TaPd5Au2 in I4/mmm / r2SCAN / magnitude of the Au quadrupole coupling constant 23.2 MHz / max. NQR freq. (Au) 11.6 MHz
RbAuH$_{4}$ in C2/c, #15 / r2SCAN / magnitude of the Au quadrupole coupling constant 1276 MHz / max. NQR freq. (Au) 638 MHz
HfIr$_{4}$Zn$_{2}$Ga in P4/mmm, #123 / r2SCAN / magnitude of the Ir quadrupole coupling constant 64.2 MHz / max. NQR freq. (Ir) 32.5 MHz
BaAuGa in P2$_{1}$3, #198 / r2SCAN / magnitude of the Au quadrupole coupling constant 521 MHz / max. NQR freq. (Au) 261 MHz
LaAuZn2Ge in Imm2 / r2SCAN / magnitude of the Au quadrupole coupling constant 158 MHz / max. NQR freq. (Au) 90.7 MHz
BaAuF$_{6}$ in C2/m, #12 / r2SCAN / magnitude of the Au quadrupole coupling constant 144 MHz / max. NQR freq. (Au) 71.8 MHz
Sr$_{2}$Ir$_{3}$O$_{9}$ in I23, #197 / r2SCAN / magnitude of the Ir quadrupole coupling constant 561 MHz / max. NQR freq. (Ir) 310 MHz
ZrIrB$_{4}$ in Pbam, #55 / r2SCAN / magnitude of the Ir quadrupole coupling constant 41.0 MHz / max. NQR freq. (Ir) 21.2 MHz
Ba$_{2}$Au$_{6}$SnSi in R$\bar{3}$m, #166 / r2SCAN / magnitude of the Au quadrupole coupling constant 242 MHz / max. NQR freq. (Au) 121 MHz
NbPd6Au2 in P42/mnm / r2SCAN / magnitude of the Au quadrupole coupling constant 141 MHz / max. NQR freq. (Au) 71.1 MHz
Sr2AuIn in P4/mmm / r2SCAN / magnitude of the Au quadrupole coupling constant 54.3 MHz / max. NQR freq. (Au) 27.2 MHz
Hf4MnIr2 in R-3m / r2SCAN / magnitude of the Ir quadrupole coupling constant 13.3 MHz / max. NQR freq. (Ir) 6.65 MHz
AuIrI$_{4}$ in C2/c, #15 / r²SCAN+rVV10 / magnitude of the Ir quadrupole coupling constant 62.6 MHz / max. NQR freq. (Ir) 31.5 MHz
CaIr$_{4}$Ge$_{6}$ in I$\bar{4}$2m, #121 / r2SCAN / magnitude of the Ir quadrupole coupling constant 191 MHz / max. NQR freq. (Ir) 95.8 MHz
RbHgInI4 in C2/m / r²SCAN+rVV10 / magnitude of the Hg quadrupole coupling constant 38.1 MHz / max. NQR freq. (Hg) 19.1 MHz
LaMgTe2 in Amm2 / r²SCAN+rVV10 / magnitude of the Mg quadrupole coupling constant 7.19 MHz / max. NQR freq. (Mg) 2.13 MHz
Ca$_{6}$Zn$_{2}$O in P2$_{1}$/c, #14 / r2SCAN / magnitude of the O quadrupole coupling constant 0.391 MHz / max. NQR freq. (O) 0.106 MHz
TaFeRuIr in Pmmm, #47 / r2SCAN / magnitude of the Ir quadrupole coupling constant 345 MHz / max. NQR freq. (Ir) 173 MHz
CsK$_{3}$Au$_{2}$H$_{6}$ in P$\bar{3}$m1, #164 / r2SCAN / magnitude of the Au quadrupole coupling constant 1349 MHz / max. NQR freq. (Au) 674 MHz
Mg$_{2}$Ir in I4/mcm, #140 / r2SCAN / magnitude of the Ir quadrupole coupling constant 921 MHz / max. NQR freq. (Ir) 460 MHz
Cs$_{3}$RbAu$_{2}$As$_{2}$ in Pm, #6 / r²SCAN+rVV10 / magnitude of the Au quadrupole coupling constant 708 MHz / max. NQR freq. (Au) 354 MHz
LaAu$_{3}$(CN)$_{6}$·3H$_{2}$O in P6$_{3}$/mcm, #193 / r²SCAN+rVV10 / magnitude of the Au quadrupole coupling constant 1082 MHz / max. NQR freq. (Au) 543 MHz / electric field gradient V$_{zz}$ at C -6.21 ×10²¹ V/m²
La$_{4}$CoCu$_{2}$ in C2/m, #12 / r2SCAN / magnitude of the Cu quadrupole coupling constant 27.1 MHz / max. NQR freq. (Cu) 14.8 MHz
Pd$_{2}$Ag$_{5}$Au$_{2}$ in P$\bar{1}$, #2 / r2SCAN / magnitude of the Au quadrupole coupling constant 43.4 MHz / max. NQR freq. (Au) 22.4 MHz
CaAu$_{2}$Al in R$\bar{3}$m, #166 / r2SCAN / magnitude of the Au quadrupole coupling constant 301 MHz / max. NQR freq. (Au) 150 MHz
La$_{2}$IrAg in Pnma, #62 / r2SCAN / magnitude of the Ir quadrupole coupling constant 259 MHz / max. NQR freq. (Ir) 145 MHz
Sr3IrIn3Ge2 in P-62m / r2SCAN / magnitude of the Ir quadrupole coupling constant 208 MHz / max. NQR freq. (Ir) 104 MHz
NiIrSbO$_{6}$ in P4$_{2}$nm, #102 / r²SCAN+U / magnitude of the Ir quadrupole coupling constant 495 MHz / max. NQR freq. (Ir) 248 MHz
La$_{4}$GeBi in P2$_{1}$/m, #11 / r2SCAN / magnitude of the Bi quadrupole coupling constant 221 MHz / max. NQR freq. (Bi) 36.6 MHz
YbPdAuSi$_{2}$ in I$\bar{4}$m2, #119 / r2SCAN / magnitude of the Au quadrupole coupling constant 9.84 MHz / max. NQR freq. (Au) 4.92 MHz / electric field gradient V$_{zz}$ at Si -0.61 ×10²¹ V/m² / EFG asymmetry parameter η at the Si site 0.26
Ba$_{2}$IrAu in P2$_{1}$/m, #11 / r2SCAN / magnitude of the Au quadrupole coupling constant 207 MHz / max. NQR freq. (Au) 106 MHz
SrIrSn$_{2}$Ge in I4mm, #107 / r2SCAN / magnitude of the Ir quadrupole coupling constant 40.1 MHz / max. NQR freq. (Ir) 20.0 MHz